We ran PBEsol on Li5AgCl6 in P-3m1 (uniaxial strain ∥ [1-100]: -4.5%, transverse dimensions constant) and found that its energy relative to the unstrained cell is 7.341 meV/atom and its uniaxial stress, positive in tension is -3.199 GPa.